Computed values

MgIn2GeN4 [Pc] by G₀W₀@r2SCAN (with r2SCAN's spin-orbit coupling added) => calculated least direct gap by G0W0 with spin-orbit coupling 2.26 eV, calculated excess of the least direct gap over the band gap by G0W0 with spin-orbit coupling 0.00 eV
B2C2Mg [Ibam], (001)-oriented surface by r2SCAN => surface energy 1.22 J/m2